{"compound": "bare (110) surface of GaSb", "system": "etch step CH2F2(g) → CH2F (on 1 Sb) + F (on 1 Ga) (CH2F2 breaking its C-F bond), simulation cell of 1.58 nm²", "method": "r2SCAN+rVV10", "fluorine–carbon separation in the transition state for the bond that breaks [Å]": 1.89, "transition-state imaginary frequency ν‡ (lower limit) [cm^-1]": 446}